Formula  Space group  Functional  Result
Tb3NTe3  P21/c  r2SCAN+rVV10  mean Bader charge (Tb) 1.82 e; mean Bader charge (N) -1.78 e; mean Bader charge (Te) -1.23 e
Au2BaF8  I422, #97  r2SCAN + spin-orbit coupling  r2SCAN gap with the coupling 2.78 eV
IrRuNiTi  Pmmm, #47  DFT-r2SCAN  nearest neighbours (Ni–Ir) 2.63 Å; nearest neighbours (Ti–Ru) 2.63 Å
Ga3Zn2Ca2  C2/m, #12  DFT-r2SCAN  formation energy -0.38 eV/atom
Ti2FeCoSb2  P-4m2  DFT-r2SCAN  states at the Fermi level per eV per atom of its element (Ti 3d) 0.31; states at the Fermi level per eV per atom of its element (Fe 3d) 0.91; states at the Fermi level per eV per atom of its element (Co 3d) 0.21; states at the Fermi level per eV per atom of its element (Sb 5s) 0.004; states at the Fermi level per eV per atom of its element (Sb 5p) 0.058
MnMg3O4  I4/mmm, #139  r2SCAN+U  largest spin moment within a sphere 4.16 μB
Cs3PaTe4  Cmmm  r2SCAN+rVV10  electron density of states mass 11 m_e; effective density of conduction states at 300 K 9.7e+20 per cm³; distance to the next conduction band 0.00 eV; hole mass 0.84 m_e; hole density of states mass 0.79 m_e; effective density of valence states at 300 K 1.8e+19 per cm³
PdAsO4  Pnc2, #30  DFT-r2SCAN  net magnetic moment 0.00 μB/atom